Simulation summary

SevenNet-0 (machine-learned potential) predicts that orthorhombic In2Al2As3Sb (space group Fmm2) (remark: without LO-TO splitting) has a maximum zone-center phonon frequency (no LO-TO splitting) of 308 cm^-1.
PET-MAD-S 1.6 (machine-learned potential) gives orthorhombic Y2ZnIn (space group Imm2) (remark: without LO-TO splitting) a maximum zone-center phonon frequency (no LO-TO splitting) of 183 cm^-1.
PET-OMat-S (machine-learned potential) gives NbNi5Mo6 (space group Immm) (remark: without LO-TO splitting) a maximum zone-center phonon frequency (no LO-TO splitting) of 262 cm^-1.
MACE-MPA-0 (machine-learned potential) gives tetragonal La2CdZnBi2O2 (space group P-4m2) (remark: without LO-TO splitting) a maximum zone-center phonon frequency (no LO-TO splitting) of 344 cm^-1.
SevenNet-0+D3(BJ) (machine-learned potential) predicts that tetragonal Rb4HfO4 (space group I-42m) (remark: without LO-TO splitting) has a maximum zone-center phonon frequency (no LO-TO splitting) of 686 cm^-1.
DFT-PBEsol predicts that monoclinic In5Sb3As2 (space group C2) (remark: without LO-TO splitting) has a maximum zone-center phonon frequency (no LO-TO splitting) of 209 cm^-1.
PET-OMat-S (machine-learned potential) gives orthorhombic MgIn2AlSn2 (space group Ibam) (remark: without LO-TO splitting) a maximum zone-center phonon frequency (no LO-TO splitting) of 212 cm^-1.
hybrid DFT (HSE06) predicts that Al9Tl3N2 (space group P-3m1) (remark: without LO-TO splitting) has a maximum zone-center phonon frequency (no LO-TO splitting) of 848 cm^-1.
r2SCAN+D3(BJ) predicts that orthorhombic C2H6Cl5TaTe (space group Cmc21) (remark: without LO-TO splitting) has a maximum zone-center phonon frequency (no LO-TO splitting) of 3186 cm^-1.
DFT-PBEsol gives BaPb2Te3 (space group P-3m1) (remark: without LO-TO splitting) a maximum zone-center phonon frequency (no LO-TO splitting) of 120 cm^-1.
MACE-MPA-0 (machine-learned potential) predicts that cubic HfCoCu4 (space group F-43m) (remark: without LO-TO splitting) has a maximum zone-center phonon frequency (no LO-TO splitting) of 320 cm^-1.
MACE-MPA-0 (machine-learned potential) gives monoclinic Sc2Ge2S7 (space group C2/m) (remark: without LO-TO splitting) a maximum zone-center phonon frequency (no LO-TO splitting) of 362 cm^-1.
CHGNet 0.3.0+D3(BJ) (machine-learned potential) predicts that a 2D sheet of Tl2O (remark: without LO-TO splitting) has a maximum zone-center phonon frequency (no LO-TO splitting) of 125 cm^-1.
hybrid DFT (HSE06) gives tetragonal TiIr2Al5 (space group I4/mmm) (remark: without LO-TO splitting) a maximum zone-center phonon frequency (no LO-TO splitting) of 375 cm^-1.
DFT-PBEsol predicts that tetragonal V5MoFe4 (space group P4/mmm) (remark: without LO-TO splitting) has a maximum zone-center phonon frequency (no LO-TO splitting) of 330 cm^-1.
DFT-PBEsol gives orthorhombic Sn2BAs (space group Cmcm) (remark: without LO-TO splitting) a maximum zone-center phonon frequency (no LO-TO splitting) of 1160 cm^-1.
MACE-MPA-0 (machine-learned potential) predicts that tetragonal ScOs2Ge2 (space group I4/mmm) (remark: without LO-TO splitting) has a maximum zone-center phonon frequency (no LO-TO splitting) of 291 cm^-1.
MACE-MPA-0 (machine-learned potential) gives KTiF2Cl2 (space group P4/mmm) (remark: without LO-TO splitting) a maximum zone-center phonon frequency (no LO-TO splitting) of 420 cm^-1.
SevenNet-0 (machine-learned potential) gives CuInSn (space group R3m) (remark: without LO-TO splitting) a maximum zone-center phonon frequency (no LO-TO splitting) of 146 cm^-1.
DFT-PBEsol predicts that tetragonal Fe5GaPb2 (space group I4/mmm) (remark: without LO-TO splitting) has a maximum zone-center phonon frequency (no LO-TO splitting) of 239 cm^-1.
DFT-PBEsol gives Ga4Sb3N (space group Pm-3m) (remark: without LO-TO splitting) a maximum zone-center phonon frequency (no LO-TO splitting) of 206 cm^-1.
PET-OMat-S (machine-learned potential) gives V3MnAl2C2 (space group P3m1) (remark: without LO-TO splitting) a maximum zone-center phonon frequency (no LO-TO splitting) of 692 cm^-1.
PET-OMat-S (machine-learned potential) gives tetragonal Li3CdSc8Ni4 (space group I4/mmm) (remark: without LO-TO splitting) a maximum zone-center phonon frequency (no LO-TO splitting) of 336 cm^-1.
DFT-PBEsol gives Ta4Os (space group I4/m) (remark: without LO-TO splitting) a maximum zone-center phonon frequency (no LO-TO splitting) of 199 cm^-1.